Computed values

| Compound | Symmetry | Case | Method | Remark | Work function Φ [eV] |
|---|---|---|---|---|---|
| hexagonal KTl(11-20) | No. 194 | 10.7 Å film | LDA | - | 2.68 |
| tetragonal Ag4SnSe5(001) | No. 87 | 5.5 Å film | BEEF-vdW | - | 5.67 |
| monoclinic Sc3GeTe2(010) | No. 15 | 18.1 Å film | HSE06 | - | 3.53 |
| rhombohedral ordered LaP0.5As0.5(11-20) | No. 166 | 6.4 Å film | HSE06 | doubtful: this k-mesh is coarse for a metal | 3.43 |
| layered perovskite Sr2RuO4(100) | No. 139 | 3.8 Å film | HSE06 | doubtful | 3.45 |
| Ti3NSe | Cmcm | (110) surface, 9.2 Å film | PBEsol | - | 3.60 |
| tetragonal Sr4CaZn(110) | No. 123 | 11.1 Å film | PBEsol | - | 2.66 |
| tetragonal Pd4P(110) | No. 88 | 3.6 Å film | v2-sregTM | - | 4.76 |
| SrMg2Cu2Sn2 | R-3m | (10-11) surface, 11.5 Å film | optB86b-vdW | - | 4.23 |
| tetragonal MgIrGe(100) | No. 129 | 10.2 Å film | r2SCAN | - | 4.35 |
| BaAuGa2 | - | slab cut parallel to the (11-20) plane, about 9 Å thick (on the ordered crystal's own axes), with Al for the outermost Ga | r2SCAN | - | 3.31 |
| ScTi4Rh5 | P4/mmm | (101) surface, 11.7 Å film | r2SCAN | - | 3.73 |
| monoclinic PdAgF4(100) | No. 12 | 10.7 Å film | HSE06 | doubtful | 6.92 |
| monoclinic CaMgCu(110) | No. 14 | 8.3 Å film | PBEsol | - | 2.95 |
| tetragonal Nb2W(001) | No. 139 | 4.9 Å film | HSE06 | - | 3.40 |
| Sr2Ag2In | - | slab cut parallel to the (101) plane, about 9 Å thick (on the ordered crystal's own axes), with Ca for the outermost Sr | HSE06 | - | 2.95 |
| monoclinic ordered Si1.5Ge0.5C(010) | No. 8 | 7.8 Å film | PBEsol | - | 4.58 |
| trigonal Mg3Ag2Ga4Al2(10-10) | No. 164 | 7.6 Å film | LDA | - | 4.48 |
| monoclinic ZrMo2Se4Te2 | No. 8 | isolated sheet, 1 layer | rVV10 | doubtful | 5.03 |
| hexagonal ScNbC2(11-20) | No. 194 | 4.8 Å film | r2SCAN | - | 3.43 |
| Ca3MgIn4 | P4/mmm | (110) surface, 10.5 Å film | HSE06 | doubtful: the cells may differ in a second way, such as a distortion that only some of them made, so their differences needn't come from the stated change | 3.22 |
| orthorhombic HfCoSi(010) | No. 62 | 3.8 Å film | r2SCAN+rVV10 | - | 4.29 |
| orthorhombic LaRhSn2(001) | No. 63 | 9.2 Å film | r2SCAN | - | 4.10 |
| tetragonal Ru4FeGa5(110) | No. 123 | 8.4 Å film | HSE06 | doubtful | 4.71 |